At the DFT (r2SCAN) level, a neutral O vacancy (next to 1 Cu and 3 Ga) in copper gallium aluminum oxide CuGa4AlO8 [#216] (28 atoms/cell) shows a mean outward displacement of first-shell atoms from the defect site of -0.279 Å and a maximum change in position of a host atom of 0.695 Å.

According to DFT (r2SCAN), a neutral Ti vacancy in intermetallic Ti2IrRh9 [#123] (48 atoms/cell) has a mean outward displacement of first-shell atoms from the defect site of -0.015 Å and a maximum change in position of a host atom of 0.078 Å.

According to DFT (r2SCAN), a neutral Pt-on-Ag antisite (next to 2 Ag and 10 Pt) in intermetallic Pt13Ag3 [#38] (32 atoms/cell) has a mean outward displacement of first-shell atoms from the defect site of -0.010 Å and a maximum change in position of a host atom of 0.056 Å.

According to DFT (r2SCAN), a neutral W-on-Al antisite (site 1 of 2) in tungsten aluminum nitride WAlN2 [#156] (32 atoms/cell) has a mean outward displacement of first-shell atoms from the defect site of 0.077 Å and a maximum change in position of a host atom of 0.150 Å.

According to hybrid DFT (HSE06), a neutral N vacancy (site 3 of 3) in PbN3Cl [P21/m] (40-atom cell) has a mean outward displacement of first-shell atoms from the defect site of -0.272 Å and a maximum change in position of a host atom of 0.428 Å.

According to DFT (PBEsol), a neutral Hg-on-Se antisite in ordered Cd0.75Hg0.25S0.75Se0.25 [#38] (32 atoms/cell) has a mean outward displacement of first-shell atoms from the defect site of 0.194 Å and a maximum change in position of a host atom of 0.300 Å.

At the DFT (PBEsol) level, a neutral B-on-Fe antisite in calcite-type ferric borate (40 atoms/cell) shows a mean outward displacement of first-shell atoms from the defect site of -0.072 Å and a maximum change in position of a host atom of 0.339 Å.

At the DFT (r2SCAN) level, a neutral Sb-on-P antisite in In3PSb2 [#164] (24 atoms/cell) shows a mean outward displacement of first-shell atoms from the defect site of 0.147 Å and a maximum change in position of a host atom of 0.147 Å.

At the DFT (r2SCAN) level, a neutral Mg-on-In antisite in intermetallic MgCu2In [#194] (32 atoms/cell) shows a mean outward displacement of first-shell atoms from the defect site of -0.020 Å and a maximum change in position of a host atom of 0.025 Å.

According to DFT (PBEsol), a neutral Gd vacancy in calcium gadolinium oxide CaGd2O4 [#227] (28 atoms/cell) has a mean outward displacement of first-shell atoms from the defect site of 0.337 Å and a maximum change in position of a host atom of 0.411 Å.

According to DFT (r2SCAN), a neutral Y vacancy in intermetallic YCu3Ga2 [#65] (36 atoms/cell) has a mean outward displacement of first-shell atoms from the defect site of -0.046 Å and a maximum change in position of a host atom of 0.241 Å.

At the DFT (r2SCAN) level, a neutral O vacancy (site 1 of 2) in potassium rhodium oxide K4RhO5 [#79] (30 atoms/cell) shows a mean outward displacement of first-shell atoms from the defect site of 0.189 Å and a maximum change in position of a host atom of 0.189 Å.

According to DFT (r2SCAN), a neutral Pd vacancy (next to 4 Mg, 6 Pd and 4 Sc) in intermetallic MgSc2Pd3 [#123] (24 atoms/cell) has a mean outward displacement of first-shell atoms from the defect site of -0.005 Å and a maximum change in position of a host atom of 0.099 Å.

According to DFT (r2SCAN), a neutral Cu-on-Sn antisite in CuSnBiSe3 [P21/m] (24-atom cell) has a mean outward displacement of first-shell atoms from the defect site of -0.006 Å and a maximum change in position of a host atom of 0.333 Å.

According to DFT (r2SCAN), a neutral In-on-Ga antisite in ordered HfPdCuIn0.5Ga0.5 [#115] (32 atoms/cell) has a mean outward displacement of first-shell atoms from the defect site of 0.076 Å and a maximum change in position of a host atom of 0.080 Å.

At the DFT (r2SCAN) level, a neutral Rh vacancy in intermetallic La4RhGa3 [#25] (32 atoms/cell) shows a mean outward displacement of first-shell atoms from the defect site of 0.074 Å and a maximum change in position of a host atom of 0.200 Å.

At the DFT (r2SCAN) level, a neutral La vacancy (13-fold site) in lanthanum zinc oxide La3ZnO [#74] (30 atoms/cell) (remark: doubtful: a label or description may not fit the structure that was computed) shows a mean outward displacement of first-shell atoms from the defect site of 0.158 Å and a maximum change in position of a host atom of 0.596 Å.

At the r²SCAN+rVV10 level, a neutral Mo-on-Te antisite (site 4 of 7) in TiMo3STe7 [#6] (24 atoms/cell) shows a mean outward displacement of first-shell atoms from the defect site of -0.151 Å and a maximum change in position of a host atom of 0.161 Å.

At the DFT (r2SCAN) level, a neutral F vacancy (next to 6 F and 3 Y) in YF3 [P-3c1] (24-atom cell) shows a mean outward displacement of first-shell atoms from the defect site of -0.323 Å and a maximum change in position of a host atom of 0.462 Å.

At the DFT (r2SCAN) level, a neutral W-on-Ir antisite in iridium tungsten oxide IrWO5 [#38] (28 atoms/cell) shows a mean outward displacement of first-shell atoms from the defect site of -0.022 Å and a maximum change in position of a host atom of 0.098 Å.

At the DFT (r2SCAN) level, a neutral Fe-on-S antisite in NaFeS2O8 [#12] (36 atoms/cell) (remark: not the ground state) shows a mean outward displacement of first-shell atoms from the defect site of 0.159 Å and a maximum change in position of a host atom of 0.216 Å.

At the hybrid DFT (HSE06) level, a neutral Te vacancy (next to 4 Zn) in ordered Hg0.25Zn0.75S0.25Te0.75 [#38] (32 atoms/cell) shows a mean outward displacement of first-shell atoms from the defect site of -0.120 Å and a maximum change in position of a host atom of 1.356 Å.

According to DFT (r2SCAN), a neutral Sb vacancy (5-fold site) in Ca2Rh4InSb3 [P-4m2] (30-atom cell) has a mean outward displacement of first-shell atoms from the defect site of -0.104 Å and a maximum change in position of a host atom of 0.145 Å.

At the DFT (PBEsol) level, a neutral Sb-on-Mn antisite in manganese palladium antimonide Mn2Pd5Sb [#55] (32 atoms/cell) shows a mean outward displacement of first-shell atoms from the defect site of 0.046 Å and a maximum change in position of a host atom of 0.131 Å.